DFT results

Compound & Symmetry & Method & O–H nearest-neighbor distance [Å] & Zr–O nearest-neighbor distance [Å] & Na–O nearest-neighbor distance [Å] \\
\hline
H6 Na2 O6 Zr1 & P3̄ & r²SCAN+rVV10 & 0.97 & 2.11 & 2.33 \\